First-principles data

Calculations on orthorhombic Hf2V2O9 [Cmce] (temperature: 300) with hybrid DFT (HSE06) yield a lattice part of the thermal conductivity parallel to c at 300 K (Boltzmann transport theory, HSE06 hybrid DFT) of 3.37 W/(m K).